Simulation summary

At the r2SCAN ΔSCF level, a pair made of a magnesium-on-indium substitution and a silicon-on-indium substitution in c-In2O3 (charge 0, on the In site with 6 O at 2.13 to 2.23 Å, atom: Mg with 5 O at 2.05 to 2.17 Å, part of the defect) (remark: such values missed their lab check, which had only other elements; the frozen core may make Mg's shifts 10 to 20% too large) shows a Mg 2p BE shift referenced to the magnesium-on-indium defect with charge -1 of 0.66 eV, a Mg 2p initial-state CLS vs. Mg_In (q = -1) of 0.65 eV and a final-state contribution to the Mg 2p core-level shift relative to Mg on the In site in charge state -1 of 0.01 eV.
At the HSE06 ΔSCF on r2SCAN geometries level, a magnesium-on-zirconium substitution in m-O2Zr (charge 0, atom: Mg with 7 O at 2.04 to 2.36 Å, part of the defect) (remark: such values missed their lab check, which had only other elements; the frozen core may make Mg's shifts 10 to 20% too large) shows a Mg 2p BE shift referenced to the magnesium-on-zirconium defect with charge -2 of 0.50 eV.
According to PBEsol ΔSCF on r2SCAN geometries, Mg on Zn's site next to interstitial H in wurtzite ZnO (P63mc) (charge +1, atom: Mg with 4 O at 1.94 to 2.00 Å, part of the defect) (remark: such values missed their lab check, which had only other elements; the frozen core may make Mg's shifts 10 to 20% too large) has a Mg 2p BE shift referenced to the magnesium-on-zinc defect with charge 0 of 0.65 eV.
According to r2SCAN ΔSCF, a pair made of a magnesium-on-silicon substitution and an oxygen-site vacancy in α-quartz O2Si (#154) (charge 0, atom: Mg with 3 O at 1.82 to 1.84 Å, part of the defect) (remark: such values missed their lab check, which had only other elements; an unsure alignment; the frozen core may make Mg's shifts 10 to 20% too large) has a Mg 2p BE shift referenced to the magnesium-on-silicon defect with charge -2 of 2.94 eV and a Mg 2p initial-state CLS vs. Mg_Si (q = -2) of 2.77 eV.
At the PBEsol ΔSCF on r2SCAN geometries level, a pair made of a magnesium-on-zinc substitution and interstitial oxygen in GaInO4Zn (#10) (Ga and Zn ordered in rows, charge -2, atom: Mg with 6 O at 2.00 to 2.22 Å, part of the defect) (remark: such values missed their lab check, which had only other elements; the frozen core may make Mg's shifts 10 to 20% too large) shows a Mg 2p BE shift referenced to the magnesium-on-zinc defect with charge 0 of -0.81 eV.
According to PBEsol ΔSCF on r2SCAN geometries, a pair made of a magnesium-on-gallium substitution and an oxygen-site vacancy in beta-Ga2O3 (#12) (charge -1, on the O site with 3 Ga at 1.84 to 1.94 Å and the Ga site with 6 O at 1.94 to 2.07 Å, atom: Mg with 5 O at 1.97 to 2.09 Å, part of the defect) (remark: such values missed their lab check, which had only other elements; the frozen core may make Mg's shifts 10 to 20% too large) has a Mg 2p BE shift referenced to the magnesium-on-gallium defect with charge -1 of 0.43 eV.
At the HSE06 ΔSCF on r2SCAN geometries level, a pair made of a magnesium-on-silicon substitution and an oxygen-on-nitrogen substitution in β-N4Si3 (charge -1, on the N site with 3 Si at 1.73 Å, atom: Mg with 3 N at 1.93 Å and 1 O at 1.98 Å, part of the defect) (remark: such values missed their lab check, which had only other elements; the frozen core may make Mg's shifts 10 to 20% too large) shows a Mg 2p BE shift referenced to the magnesium-on-silicon defect with charge -2 of 1.28 eV.
According to HSE06 ΔSCF on r2SCAN geometries, a pair made of a magnesium-on-gallium substitution and an oxygen-on-nitrogen substitution in GaN (charge 0, atom: Mg with 3 N at 2.01 to 2.03 Å and 1 O at 2.05 Å, part of the defect) (remark: such values missed their lab check, which had only other elements; the frozen core may make Mg's shifts 10 to 20% too large) has a Mg 2p BE shift referenced to the magnesium-on-gallium defect with charge -1 of 0.98 eV.
According to r2SCAN ΔSCF, a pair made of a carbon-on-oxygen substitution and a magnesium-on-hafnium substitution in ordered Hf0.5Zr0.5O2 (#7) (polar orthorhombic phase, Hf and Zr in alternate (001) planes, charge +2, on the O site with 2 Hf at 2.04 to 2.13 Å and 1 Zr at 2.17 Å, atom: Mg with 6 O at 1.91 to 2.28 Å and 1 C at 2.34 Å, part of the defect) (remark: such values missed their lab check, which had only other elements; the frozen core may make Mg's shifts 10 to 20% too large) has a Mg 2p BE shift referenced to the magnesium-on-hafnium defect with charge -2 of 0.45 eV, a Mg 2p initial-state CLS vs. Mg_Hf (q = -2) of 0.57 eV and a final-state contribution to the Mg 2p core-level shift relative to Mg on the Hf site in charge state -2 of -0.12 eV.
At the r2SCAN ΔSCF level, Ti on Mg's site in MgO (Fm-3m) (charge +2, atom: Mg with 6 O at 2.05 to 2.15 Å, 3.0 Å from the defect) (remark: such values missed their lab check, which had only other elements; the frozen core may make Mg's shifts 10 to 20% too large) shows a Mg 2p binding energy shift with respect to the pristine bulk of 0.83 eV, an initial-state contribution to the Mg 2p core-level shift relative to the perfect crystal of 0.86 eV and a final-state term of the Mg 2p CLS (referenced to the defect-free bulk) of -0.03 eV.
According to HSE06 ΔSCF on r2SCAN geometries, a pair made of a magnesium-on-aluminum substitution and a hydrogen interstitial defect in AlN (charge 0, atom: Mg with 4 N at 2.01 to 2.13 Å, part of the defect) (remark: such values missed their lab check, which had only other elements; the frozen core may make Mg's shifts 10 to 20% too large) has a Mg 2p BE shift referenced to the magnesium-on-aluminum defect with charge -1 of 1.31 eV.
According to PBEsol ΔSCF on r2SCAN geometries, a pair made of a magnesium-on-hafnium substitution and a tin-on-hafnium substitution in monoclinic HfO2 (#14) (charge 0, atom: Mg with 7 O at 2.03 to 2.31 Å, part of the defect) (remark: such values missed their lab check, which had only other elements; the frozen core may make Mg's shifts 10 to 20% too large) has a Mg 2p BE shift referenced to the magnesium-on-hafnium defect with charge -2 of 0.56 eV.